| formula | symmetry | system | theory | remark | result |
|---|---|---|---|---|---|
| cubic aluminium (Al) | Fm3̄m | atomic fluorine adsorbed on the (111) surface, unreconstructed, with the B step (close-packed, with a triangular microfacet), on the vicinal (332) surface with terraces 13.1 Å wide, one F per 8.5 Å of step | DFT (PBEsol) | the same calculation in r2SCAN+rVV10 missed its lab check | binding energy to the step (from its best terrace site to its best step site, positive if it gathers at steps) 0.38 eV; change in the step energy per length (on moving the F from the terrace to the step) -45 meV/Å; log10 of the ratio of its best step site's occupancy to its best terrace site's (dilute Boltzmann estimate at 25 °C) 6.5; log10 of the ratio of its best step site's occupancy to its best terrace site's (dilute Boltzmann estimate at 200 °C) 4.1; log10 of the ratio of its best step site's occupancy to its best terrace site's (dilute Boltzmann estimate at 400 °C) 2.9 |
| cubic titanium mononitride (TiN) | Fm3̄m | atomic copper adsorbed on the (100) surface, unreconstructed, with the step along [010], on the vicinal (501) surface with terraces 10.5 Å wide, one Cu per 8.4 Å of step | RPBE on rescaled PBEsol geometries | the same calculation in r2SCAN+rVV10 missed its lab check | binding energy to the step (from its best terrace site to its best step site, positive if it gathers at steps) 0.84 eV; change in the step energy per length (on moving the Cu from the terrace to the step) -99 meV/Å; log10 of the ratio of its best step site's occupancy to its best terrace site's (dilute Boltzmann estimate at 25 °C) 14.3; log10 of the ratio of its best step site's occupancy to its best terrace site's (dilute Boltzmann estimate at 200 °C) 9.0; log10 of the ratio of its best step site's occupancy to its best terrace site's (dilute Boltzmann estimate at 400 °C) 6.3 |